Crystal, System, Method, Remark, Result
F-terminated Si(100)-(2×1) (one F per dimer atom), "surface Si atom (bonded to F and 2 Si, and to O of the adsorbate; 1.4 Å below the adsorbate-free surface's top heavy atom) beside reacted CoCp(CO)2 (inserted into a surface Si-Si bond), coverage 0.85 per nm²", HSE06 ΔSCF on r²SCAN+rVV10 geometries, "its lab check passed, but had no case like this; other products may be lower", Si 2p3/2 core-electron binding energy (CEBE) from the adsorbate-free substrate's vacuum level on a scale anchored to one measured line 107.62 eV; ΔE_B(Si 2p3/2) relative to the substrate line 1.89 eV
α-cristobalite SiO2(101) with 4.9 single silanols per nm², "Si atom (in a molecule with no bond to the surface; bonded to 2 H and 2 N) of intact adsorbed SiH2(NHtBu)2, coverage 0.61 per nm²", r²SCAN ΔSCF on r²SCAN+rVV10 geometries, "its lab check passed, but had no case like this", Si 2p3/2 core-electron binding energy (CEBE) from the adsorbate-free substrate's vacuum level on a scale anchored to one measured line 106.86 eV; ΔE_B(Si 2p3/2) relative to the substrate line -1.78 eV; Si 2p3/2 initial-state shift vs. the substrate line -1.38 eV; final-state term of ΔE_B(Si 2p3/2) relative to the substrate peak -0.40 eV